Calculated properties

RPBE + transition-state theory with r2SCAN vibrations gives the W vacancy at the Si-terminated C11b WSi2(112) surface (top atoms shifted to the lowest form found in the cut's own cell) (remark: the same calculation in r2SCAN missed its lab check on pure metals' adatoms; its lowest form is Si vacancy plus W vacancy plus Si adatom; a lower path may exist; may depend on the cell's size; this form of the face wouldn't be stable in equilibrium; may not be converged with the cell's size) a log10(δD_s / cm³ s⁻¹) at 100 °C along [11-1], stoichiometric crystal of -77.3, a log10(δD_s / cm³ s⁻¹) at 300 °C along [11-1], stoichiometric crystal of -52.9 and a log10(δD_s / cm³ s⁻¹) at 400 °C along [11-1], stoichiometric crystal of -46.2.